DFT results

* Ta7Mo (space group P4/mmm), Re substituting for Mo, 1 in 4: DFT (r2SCAN) electronic density of states near the Fermi level (within about 0.4 eV) 1.121 states/eV per atom